Calculated properties

According to r2SCAN+U, rhombohedral Mo7La7O30 (space group R-3) (at 300 kelvin) has a median MFP of heat-carrying phonons of 26 nm, a median group velocity vg of the heat carriers of 2.4 km/s and a median relaxation time τ of the heat carriers of 9.1 ps.
According to r2SCAN+U, monoclinic Co2BaSi2O7 (space group C2/c) (at 600 kelvin) has a median MFP of heat-carrying phonons of 13 nm, a median group velocity vg of the heat carriers of 2.6 km/s and a median relaxation time τ of the heat carriers of 4.2 ps.
At the r2SCAN+U level, rhombohedral NiZnLa2O6 (space group R-3) (at 300 kelvin) shows a median MFP of heat-carrying phonons of 3.5 nm, a median group velocity vg of the heat carriers of 2.3 km/s and a median relaxation time τ of the heat carriers of 1.8 ps.
At the r2SCAN level, Ba2Cu2US5 (space group C2/m) (at 300 K) shows a median MFP of heat-carrying phonons of 29 nm, a median group velocity vg of the heat carriers of 2.0 km/s and a median relaxation time τ of the heat carriers of 13 ps.
At the r2SCAN+rVV10 level, orthorhombic CaSr2P4 (space group Fdd2) (at 300 kelvin) shows a median MFP of heat-carrying phonons of 44 nm, a median group velocity vg of the heat carriers of 2.9 km/s and a median relaxation time τ of the heat carriers of 14 ps.
According to r2SCAN, NbNiIn (space group F-43m) (at 300 K) has a median MFP of heat-carrying phonons of 55 nm, a median group velocity vg of the heat carriers of 2.9 km/s and a median relaxation time τ of the heat carriers of 14 ps.
According to r2SCAN, hexagonal Bi2SrO6 (space group P6_3/mcm) (at 300 kelvin) has a median MFP of heat-carrying phonons of 51 nm, a median group velocity vg of the heat carriers of 2.2 km/s and a median relaxation time τ of the heat carriers of 18 ps.
At the r2SCAN level, monoclinic Cu2AsO4Cl (space group P2_1/m) (at 600 kelvin) shows a median MFP of heat-carrying phonons of 8.8 nm, a median group velocity vg of the heat carriers of 2.5 km/s and a median relaxation time τ of the heat carriers of 3.3 ps.
At the r2SCAN level, monoclinic BeP2 (space group P2_1/c) (at 600 kelvin) shows a median MFP of heat-carrying phonons of 180 nm, a median group velocity vg of the heat carriers of 4.6 km/s and a median relaxation time τ of the heat carriers of 35 ps.
According to r2SCAN+rVV10, monoclinic BiYSe3 (space group P2_1/m) (at 300 kelvin) has a median MFP of heat-carrying phonons of 35 nm, a median group velocity vg of the heat carriers of 1.5 km/s and a median relaxation time τ of the heat carriers of 23 ps.
According to r2SCAN, alpha-Zn3P2O8 (space group C2/c) (at 300 kelvin) has a median MFP of heat-carrying phonons of 19 nm, a median group velocity vg of the heat carriers of 2.1 km/s and a median relaxation time τ of the heat carriers of 7.9 ps.
According to r2SCAN, monoclinic TiPO4F (space group C2/c) (at 300 kelvin) has a median MFP of heat-carrying phonons of 21 nm, a median group velocity vg of the heat carriers of 3.7 km/s and a median relaxation time τ of the heat carriers of 5.5 ps.
According to r2SCAN, SrTeO3 (space group P21/c) (at 300 K) has a median MFP of heat-carrying phonons of 20 nm, a median group velocity vg of the heat carriers of 2.2 km/s and a median relaxation time τ of the heat carriers of 7.9 ps.
According to r2SCAN+rVV10, monoclinic La2CaSe4 (space group P2/m) (at 300 kelvin) has a median MFP of heat-carrying phonons of 23 nm, a median group velocity vg of the heat carriers of 1.7 km/s and a median relaxation time τ of the heat carriers of 13 ps.
According to r2SCAN, Zn3As2O6 (space group P21/c) (at 300 K) has a median MFP of heat-carrying phonons of 22 nm, a median group velocity vg of the heat carriers of 1.9 km/s and a median relaxation time τ of the heat carriers of 12 ps.
At the r2SCAN+rVV10 level, monoclinic BeZnTe2 (space group Cm) (at 300 kelvin) shows a median MFP of heat-carrying phonons of 180 nm, a median group velocity vg of the heat carriers of 2.1 km/s and a median relaxation time τ of the heat carriers of 79 ps.
According to r2SCAN, monoclinic Al2SrTeO6 (space group C2/c) (at 300 kelvin) has a median MFP of heat-carrying phonons of 37 nm, a median group velocity vg of the heat carriers of 3.0 km/s and a median relaxation time τ of the heat carriers of 13 ps.
At the r2SCAN level, orthorhombic HfCrCuS4 (space group Imma) (at 300 kelvin) shows a median MFP of heat-carrying phonons of 130 nm, a median group velocity vg of the heat carriers of 2.5 km/s and a median relaxation time τ of the heat carriers of 50 ps.
According to r2SCAN+rVV10, monoclinic SnI2O6F2 (space group P2_1) (at 300 kelvin) has a median MFP of heat-carrying phonons of 22 nm, a median group velocity vg of the heat carriers of 2.0 km/s and a median relaxation time τ of the heat carriers of 9.8 ps.
According to r2SCAN, rhombohedral Th3N4 (space group R-3m) (at 300 kelvin) has a median MFP of heat-carrying phonons of 28 nm, a median group velocity vg of the heat carriers of 2.5 km/s and a median relaxation time τ of the heat carriers of 13 ps.
At the r2SCAN level, Sr3FeN3 (space group Cmcm) (at 300 K) shows a median MFP of heat-carrying phonons of 31 nm, a median group velocity vg of the heat carriers of 2.4 km/s and a median relaxation time τ of the heat carriers of 11 ps.
At the r2SCAN level, pyrite-type PtAs2 (at 600 kelvin) shows a median MFP of heat-carrying phonons of 85 nm, a median group velocity vg of the heat carriers of 2.7 km/s and a median relaxation time τ of the heat carriers of 27 ps.
According to r2SCAN+U, trigonal CrInCu2O4 (space group P-3m1) (at 300 kelvin) has a median MFP of heat-carrying phonons of 200 nm, a median group velocity vg of the heat carriers of 3.3 km/s and a median relaxation time τ of the heat carriers of 57 ps.
According to r2SCAN+rVV10, BaTb2S4 (space group Pnma) (at 300 K) has a median MFP of heat-carrying phonons of 44 nm, a median group velocity vg of the heat carriers of 2.3 km/s and a median relaxation time τ of the heat carriers of 17 ps.